Calculated properties

| formula | system | theory | remark | C_Q (e²qQ/h) of ¹⁷O [MHz] |
|---|---|---|---|---|
| amorphous InGaZnO4 of low density (5.24 g/cm³) | O atom (bonded to 1 In, 2 Ga and 1 Zn; 3.69 Å from the defect) at an O vacancy (charge 0; the missing O was bonded to 1 Ga and 2 Zn; nearest metals Zn at 1.4 Å, Zn at 1.6 Å, Ga at 1.6 Å, Zn at 3.5 Å and Ga at 3.6 Å) | LAK on r2SCAN geometries | such values missed their lab check; a learned potential made the glass | 3.61 |